Computed values

## phenacite-type Zn2GeO4, -3% [0001] uniaxial strain
HSE06 results
calculated band gap: 4.05 eV
measured: unstrained Zn2GeO4 (R-3): band gap 4.9 eV (300 K)

## GaAlN2 in Cm, +1.5% biaxial strain in the (100) plane, other dimensions held
HSE06@PBE results
calculated band gap: 3.96 eV

## In2O3 in C2/m, +1.5% biaxial strain in the (001) plane
HSE06 results
calculated band gap: 1.99 eV
measured: unstrained In2O3 (bixbyite): band gap 2.9 eV (direct, dipole-forbidden)

## triclinic C8H5IN2O6 in P-1
r2SCAN+D3(BJ) results
calculated band gap: 2.42 eV

## trigonal Nb4Ta3Mo2 intermetallic in P-3m1, in the unit cell of Nb4W3Mo2
r2SCAN+SOC results
calculated band gap: 0.00 eV

## orthorhombic cesium palladium selenide Cs2PdSe2 in Immm
WC results
calculated band gap: 0.73 eV

## triclinic C4H20Cl6Ir2O6 in P-1, +1.6% biaxial strain parallel to (001), zero out-of-plane strain
r2SCANh results
calculated band gap: 3.39 eV

## rhombohedral Hf3Mo2C2N3 in R3m, under 5 GPa
AM05 results
calculated band gap: 0.00 eV